First-principles data

- In-vacancy defect near the Al₂O₃–In₀.₅Ga₀.₅As(001) (cation-terminated) interface, 3.3 Å into the In0.5Ga0.5As from interface 2, the lower cation-terminated (001) face of In0.5Ga0.5As against Al2O3, at a site bonded to 4 As: TASK (remark: one site in one model; one charge is only metastable; includes a wider rearrangement of the stack; the defect moves or rebonds away from this site; the same calculation in HSE06 missed its lab check) transition level above valence band of In0.5Ga0.5As (0/-1) -0.33 eV
- a-Si₃N₄ with 4.3 NH₂/nm² and 4.3 NH/nm², etch step (*N)SiF3 + HF(g) → *NH + SiF4(g) (HF breaking the last Si-N back bond; once the site has reacted with 2 HF; the site also has a dative bond to *NH2), initial d(Si–F) = 1.61, 1.61 and 1.63 Å, d(Si–N) = 1.73 and 2.15 Å at the reacting Si, 1.73 Å bond cleaved, 1.16 nm² supercell: rev-vdW-DF2//r2SCAN+rVV10 (remark: r2SCAN+rVV10 missed its lab check on barriers; a barrierless path may exist; its edge-sharing tetrahedra may be unusually reactive; one patch of a glass that a learned potential made; one site of one small amorphous model; the saddle covers only part of the step; the surface is metastable, as it has a lower form) activation barrier (from the adsorbed state) 1.34 eV, transition-state energy (relative to the separated reactants) 0.49 eV, reverse barrier (from an intermediate) 1.66 eV
- one NO molecule on free-standing graphene with a single-ring six-atom vacancy cluster edged by 6 C-H groups (one H per rim carbon), chemisorbed: HSE06-D3(BJ) on r2SCAN+rVV10 geometries (remark: bonds of the sheet break open; the molecule pulls one of the sheet's atoms from its place; one such state, which may not be the lowest) net spin moment 1 μB
- clean InAs(110), adsorbed product of the step WF6 → WF5* + F*, surface coverage 0.64 nm⁻²: r2SCAN on r2SCAN+rVV10 geometries (remark: the product may have lower forms) shift of the vacuum level by the adsorbate (relative to the adsorbate-free surface) 0.70 eV
- baddeleyite-type hafnia, (Si_Hf + Ti_Hf) complex, charge +1, spin 1/2, about C1 symmetry, nucleus: Ti with 6 O at 1.81 to 2.28 Å, part of the defect, 3.16 Å from the atom with the most spin: r2SCAN on HSE06 geometries (remark: transition-metal guests' couplings missed their lab check; a lower, rearranged state exists; in a test radical the isotropic part was over 25% off the all-electron value) isotropic ⁴⁷Ti hyperfine coupling a 0.22 MHz, axial ⁴⁷Ti hyperfine coupling b (A∥ = a + 2b) -0.09 MHz
- wurtzite AlN with Zn on 16.7% of the cation sites and Ti on 16.7% of the cation sites, (0001) film at -1% biaxial strain, one quasi-random Al32Zn8Ti8N48 cell, lowest unconstrained path found for polarization reversal in 48 formula units: r2SCAN+rVV10 volume per cation site (at the transition state) 21.76 Å³, c/a ratio (at the transition state) 1.636, computed band gap (at the transition state) 1.21 eV
- clean AlN(101̄0), C atom (in CH3; bonded to 3 H, and to Al of the surface) of reacted AlMe2(OiPr) (split into C4H10AlO (on Al and N) and CH3 (on Al)), surface coverage 0.59 nm⁻²: r2SCAN+rVV10 (remark: other products may be lower) shortest bond length C-H 1.09 Å, longest bond length C-H 1.10 Å, bond length C-Al (to the surface) 1.98 Å, height above the adsorbate-free surface's top heavy atom 2.0 Å
- a-In-Zn-O (cation ratio In:Zn = 1:2), Zn atom (bonded to 4 O; 3.07 Å from the defect) at an O vacancy with one H 2.5 Å away (charge -1; as H on metal; the missing O was bonded to 1 In and 3 Zn; the metals nearest to the vacant site are In at 1.6 Å, Zn at 1.8 Å, Zn at 1.8 Å, Zn at 2.1 Å and In at 3.4 Å): LAK on r2SCAN geometries (remark: such values missed their lab check; a learned potential made the glass; it may ionize in a larger cell; metals trap two of the electrons, and in HSE06 such forms are almost never as stable as charge +1) quadrupole coupling C_Q of ⁶⁷Zn 15.4 MHz